First-principles data

the scandium orthotantalate(001) surface (P21) (d_slab = 5.1 Å) was studied in r2SCAN, where its E_vac − E_CBM equals 1.11 eV.
the K2Na2ThO4(001) surface (C2/m) (d_slab = 21.3 Å) was studied in r²SCAN+D3(BJ)-ATM, where its E_vac − E_CBM equals 0.72 eV.
the PbSnSSe(10-10) surface (R-3m) (d_slab = 4.8 Å) was studied in rMS-RPBEl (remark: doubtful: a label or description may not fit the structure that was computed), where its E_vac − E_CBM equals 3.95 eV.
The (110) surface of CsMoO3 (P21/m) (8.0 Å film) was studied in PBEsol+SOC, where its E_vac − E_CBM equals 2.56 eV.
The (11-20) surface of Pb3SnS3Se (R3m) (4.2 Å film) was studied in LDA, where its E_vac − E_CBM equals 3.58 eV.
the Cu2ZrSSeTe(001) surface (C2/m) (d_slab = 21.1 Å) was studied in r²SCAN+rVV10, where its E_vac − E_CBM equals 3.91 eV.
the BeTlBr3(001) surface (C2/m) (d_slab = 5.4 Å) was studied in r²SCAN+rVV10, where its E_vac − E_CBM equals 2.72 eV.
the NaCaClBr2(100) surface (Cmcm) (d_slab = 8.2 Å) was studied in r2SCAN, where its E_vac − E_CBM equals 2.23 eV.
Within PBEsol, the YScCS(11-20) surface (R3m) (d_slab = 3.6 Å) is found to have an E_vac − E_CBM of 2.14 eV.
the K2CdSbH(100) surface (P21/m) (d_slab = 7.1 Å) was studied in HSE06, where its E_vac − E_CBM equals 0.97 eV.
Within optPBE-vdW, the Rb2KOCl(110) surface (Cmcm) (d_slab = 3.9 Å) is found to have an E_vac − E_CBM of 1.80 eV.
Within SG4, the Cd2ZnS2Te(010) surface (Imm2) (d_slab = 4.2 Å) is found to have an E_vac − E_CBM of 3.45 eV.
the Zn2STe(11-20) surface (R3m) (d_slab = 6.1 Å) was studied in r2SCAN, where its E_vac − E_CBM equals 3.55 eV.
A two-dimensional crystal of PbBi2S4 (R-3m) (2-layer slab) was studied in rVV10, where its E_vac − E_CBM equals 5.51 eV.
Within r2SCAN, the (001) surface of Ag2SeO4 (Fddd) (6.3 Å film) is found to have an E_vac − E_CBM of 5.29 eV.
the tricalcium dinitride(10-11) surface (P-3m1) (d_slab = 8.9 Å) was studied in PBEsol, where its E_vac − E_CBM equals 1.56 eV.
A sheet of Bi2Sb4S3Te6 (Cm) (1 layer) was studied in r²SCAN+D3(BJ) (remark: doubtful), where its E_vac − E_CBM equals 4.48 eV.
Within PBEsol, the Cd2Zn3S3Se2(11-20) surface (R3m) (d_slab = 4.0 Å) is found to have an E_vac − E_CBM of 3.65 eV.
The (11-20) surface of MgCu2Se2 (R-3m) (11.7 Å film) was studied in HSEsol, where its E_vac − E_CBM equals 4.04 eV.
Within r2SCAN, the (101) surface of LaRhAsF (P4/nmm) (3.6 Å film) is found to have an E_vac − E_CBM of 3.66 eV.
Within r²SCAN+D3(BJ), a two-dimensional crystal of InSbSe (Cm) (2-layer slab) (remark: doubtful) is found to have an E_vac − E_CBM of 3.64 eV.
the TlGaO2(010) surface (Ima2) (d_slab = 12.0 Å) was studied in HISS, where its E_vac − E_CBM equals 2.18 eV.
Within HSE06, the LiBaGaP2(100) surface (C2/m) (d_slab = 5.4 Å) is found to have an E_vac − E_CBM of 2.46 eV.
Within PBEsol, the Cu2ZrS3(001) surface (C2/m) (d_slab = 6.4 Å) is found to have an E_vac − E_CBM of 4.16 eV.
the K2PtSb2(100) surface (Cmcm) (d_slab = 6.9 Å) was studied in r²SCAN+rVV10, where its E_vac − E_CBM equals 1.80 eV.
the In2Al2BAs5(11-20) surface (R3m) (d_slab = 6.0 Å) was studied in r2SCAN, where its E_vac − E_CBM equals 4.49 eV.
the zirconium titanate(100) surface (P-421m) (d_slab = 9.4 Å) was studied in HSE06, where its E_vac − E_CBM equals 3.94 eV.
the MgHN(110) surface (Ama2) (d_slab = 5.3 Å) was studied in mBEEF, where its E_vac − E_CBM equals 2.56 eV.
Within mBEEF, Sn_Al in a sheet of aluminium trichloride (1/8 substitution) is found to have an E_vac − E_CBM of 5.69 eV.
the CaLaPTe(11-20) surface (R3m) (d_slab = 19.5 Å) was studied in LDA, where its E_vac − E_CBM equals 3.57 eV.
the WTiO4(001) surface (P21) (d_slab = 15.2 Å) was studied in HISS+SOC, where its E_vac − E_CBM equals 5.66 eV.
the InAl2Sb3(010) surface (Imm2) (d_slab = 13.3 Å) was studied in PBEsol, where its E_vac − E_CBM equals 4.20 eV.